Calculated properties

Formula, Space group, Case, Functional, Result
Bi₂NiO₆Sn, P2₁/c, -, r2SCAN+U, enthalpy of formation -1.5 eV atom⁻¹
BaLa₃Ni₂O₈, Amm2, -, r2SCAN+U shifted to the HSE06 gap, long-wavelength refractive index 2.59; clamped-ion dielectric permittivity ε(∞) 6.70; index of refraction n for 589 nm light 1.99; long-wavelength birefringence 0.576; optical anisotropy Δn (589 nm) 0.429; direct optical absorption onset E_onset at 1 μm⁻¹ 1.46 eV
Ac₂KPaSe₆, R3, -, r2SCAN+rVV10, mean K Bader volume 21.1 Å³; mean Ac Bader volume 27.4 Å³; mean Pa Bader volume 20.2 Å³; mean Se Bader volume 40.9 Å³
HfIrNiZn, I4̄m2, -, r2SCAN, mean Bader charge on hafnium atoms 1.71 e; mean Bader charge on nickel atoms -0.38 e; mean Bader charge on iridium atoms -1.53 e; mean Bader charge on zinc atoms 0.21 e
BiCuNiSe₃, P2₁2₁2₁, -, r2SCAN, energy offset between the first and second valence bands 0.00 eV
C10H16O4S2, P-1, -, r2SCAN+rVV10, "ratio of bulk to shear moduli (K/G) 2.34; speed of sound (longitudinal) 4.05 km/s; transverse wave speed cT 2.11 km/s; average sound velocity 2.36 km/s; Debye temperature TD 340 K; κL,min 1.1 W/(m K)"
Ca2PdPt4Sn3, P-4m2, 119Sn Mössbauer spectrum, r2SCAN, ⟨δ⟩ relative to CaSnO₃ or SnO₂ 1.67 mm/s
BCsNa₂O₁₁P₂Y₂, Cmcm, -, r2SCAN, effective mass of electrons 0.50 m_0
CuFeSb, P4/nmm, -, HSE06, calculated Eg 0.0 eV
O₅Te₂Tl₂, P2₁/c, -, r2SCAN+rVV10, m* of holes at 8° from the normal to (100) 1.3 m_0; valence-band hole effective mass at an angle of 8° to c 2.0 m_0; hole effective mass along b 5.0 m_0
Li₂Cr₂O₇·2H₂O, Cc, -, r2SCAN, hole effective mass along b 38 m_0; valence-band hole effective mass at an angle of 22° to c 49 m_0
AuMg₈Zn₂, C2/m, -, r2SCAN, unscreened free-carrier plasma energy ħω_p 6.23 eV; smallest principal value of unscreened ħω_p 6.00 eV; lowest plasmon frequency 11.02 eV; Q_LSP (−ε′/ε″) at 633 nm 1.3; solar absorptance αs (opaque) 20 %; T_lum (film thickness 10 nm) 17 %